PBEsol+DMFT predicts that ordered CoSbTe0.5S0.5 in P21, no. 4 has a largest paramagnetic-state d-shell local moment at long times of 0.102 μ_B, a largest instantaneous d-shell magnetic moment of 1.354 μ_B and a mass enhancement m*/m of 1.262.
DFT (PBEsol) gives a neutral Pt vacancy in Ba6Pt2Au in P-31m (27-atom cell) a DOS within ~0.4 eV of EF of 0.731 states/eV per atom.
DFT (PBEsol) predicts that the (101) surface of LiLuS2 in I41/amd (9.5 Å film) has an E_vac − E_VBM of 5.79 eV.
r2SCAN+rVV10 gives the Rh(Fe) (q = 0) defect in FeRhNi2 in P4/mmm, no. 123 (32-atom supercell) a DOS within ~0.4 eV of EF of 0.648 states/eV per atom, a spin polarization near the Fermi level of -36.45 %, a net μ_spin per cell of 42.68 μ_B and a highest spin magnetic moment among all atomic sites of 3.307 μ_B.
r2SCAN meta-GGA gives the (110) facet of IrCoGe2 in Fm-3m, no. 225 (film thickness 6.3 Å) a surface energy σ of 0.80 J m⁻².
HSE06 hybrid DFT predicts that ordered Sr1.5Ca0.5GeO4 in Amm2, no. 38 has a computed band gap of 4.71 eV.
SevenNet-0 (machine-learned potential) predicts that the V(O) (q = 0) defect (site 4 of 6) in CuGaSn3O8 in Cm, no. 8 (26-atom supercell, referenced to the pure elements) has a formation energy E_f of 3.91 eV.
PET-OMAD-S (machine-learned potential) predicts that Lu3Sc3Ru4Al2 in I4/mmm, no. 139 has a vt (polycrystal) of 2.564 km/s and an elastic Debye temperature θD of 324.8 K.